DFT results

At the r²SCAN level, monoclinic FeRuO4 [P2/c, no. 13] shows a maximum local magnetic moment of 3.65 Bohr magnetons, a saturation magnetic polarisation J_s of 0.38 T, a magnitude of the spin polarisation of the Fermi-level density of states of 17 % and an energy gain of the FM state over the most stable alternative spin configuration of 20 meV per magnetic atom.
According to r2SCANh, LiNbO3-type ZnTiO3 has a magnetic moment per atom of 0.00 μB/atom.
At the PBEsol level, rhombohedral MnVO3F3 [R3, no. 146] shows a maximum local magnetic moment of 2.15 Bohr magnetons, a saturation magnetic polarisation J_s of 0.00 T and an energy gain of the FM state over the most stable alternative spin configuration of -24 meV per magnetic atom.
At the HSE06 level, LiAuF4 [C2/c] shows a computed band gap of 5.01 eV.